crystal	case	functional	remark	result
clean Al(111) + 4.8 Cl/nm²	recoil ejection of AlCl from the surface, kick along the outward normal to the group fragment of 1 Al and 1 Cl as a whole with ligands that it shared with its neighbours, which has 9 Al-Al and 1 Cl-Al bonds to the surface and whose Al lies 5.60 Å below the highest atom, 0.83 nm² cell at 0 K, one trajectory after a recoil of 5.005 eV	r2SCAN molecular dynamics	-	polar emission angle of Al2Cl4 on clearing the surface 10 degrees; lateral KE of the ejected Al2Cl4 as it comes clear 0.01 eV; internal (rotational + vibrational) kinetic energy of the ejected Al2Cl4 as it comes clear 1.05 eV; Ek(slab) when the Al2Cl4 gets clear of the surface 0.14 eV; Δr_max of the slab atoms as the ejected Al2Cl4 comes clear 0.21 angstrom
rearranged form of bare monoclinic HfO2(001), then modified (added HCl: 5.7 per nm²)	recoil ejection of HfCl2 from the surface, HfCl2 (bridging ligands included) given a 10.75 eV kick normal to and out of the surface, 5 Hf-O and 1 Cl-Hf bonds to the surface, Hf lying 2.20 Å below the top atom, 1.06 nm² lateral cell, 0 K, one MD run	r2SCAN molecular dynamics	may be off, as the trajectory didn't conserve energy well	polar emission angle of HfCl2(OH)2 on clearing the surface 16 degrees; lateral KE of the ejected HfCl2(OH)2 as it comes clear 0.04 eV; internal (rotational + vibrational) kinetic energy of the ejected HfCl2(OH)2 as it comes clear 0.80 eV; Ek(slab) when the HfCl2(OH)2 gets clear of the surface 3.44 eV; Δr_max of the slab atoms as the ejected HfCl2(OH)2 comes clear 2.36 angstrom
β-Si3N4(0001) with 6.0 NH2 and 6.0 NH per nm², then modified (NH2 replaced by Br: 0.7 per nm²)	recoil ejection of SiBr from the surface, one run with SiBr recoiling as a unit at an initial 64.16 eV along the outward normal, bound to the surface by 3 Si–N bonds, its Si starting 2.30 Å below the uppermost atom, 1.50 nm² supercell at 0 K	r2SCAN molecular dynamics	-	emission angle with respect to the normal at the moment the silicon escapes the surface 44 degrees; in-plane Ek of the Si recoil as it escapes the surface 0.84 eV; kinetic energy Ek of the slab as the silicon atom comes free of the surface 2.52 eV; max. displacement in the slab as the Si gets clear 2.06 angstrom
adsorbate-free monoclinic ZrO2(001) surface after reconstruction	recoil ejection of Zr from the surface, 1.07 nm² slab at 0 K, Zr launched at 12.57 eV along the outward normal from 0.92 Å below the top atom, 5 bonds to substrate O, single run	r2SCAN molecular dynamics	may be off, as the trajectory didn't conserve energy well	polar emission angle of ZrO2 on clearing the surface 17 degrees; lateral KE of the ejected ZrO2 as it comes clear 0.09 eV; internal (rotational + vibrational) kinetic energy of the ejected ZrO2 as it comes clear 0.86 eV; Ek(slab) when the ZrO2 gets clear of the surface 0.88 eV; Δr_max of the slab atoms as the ejected ZrO2 comes clear 0.55 angstrom